Computed values

We ran revTPSS on Heusler TaRu2Al (space group Fm-3m, no. 225) and found that its DOS within ~0.2 eV of EF is 0.035 states/eV per atom.
When MnP-type PdSi (space group Pnma, no. 62) (-3.6% (100) biaxial strain) is calculated with r2SCAN-L, the DOS within ~0.2 eV of EF is 0.270 states/eV per atom, the strain energy is 26.82 meV/atom and the ⟨σ∥⟩ (tension positive) is -8.151 GPa.
When orthorhombic TaWNiCu (space group Pmmm, no. 47) is calculated with mBEEF, the DOS within ~0.2 eV of EF is 0.721 states/eV per atom and the average band velocity magnitude at EF is 4.048 10⁵ m/s.
We ran GGA-PBEsol on monoclinic CoAlSi (space group P21/m, no. 11) and found that its DOS within ~0.2 eV of EF is 0.483 states/eV per atom, its shear modulus (VRH average) is 84.05 GPa, its Hill-averaged Young's modulus is 213.2 GPa, its orientationally averaged unscreened plasma frequency is 4.342 eV, its direction-averaged ρλ is 12.04 10⁻¹⁶ Ω m² and its VRH Poisson's ratio is 0.268.